DFT results

Crystal, Symmetry, Method, Computed band gap [eV]
Ag2GaTi, P63/mmc, r2SCAN+SOC, 0.00
SrAgGaN, P4/nmm, HSE, 0.00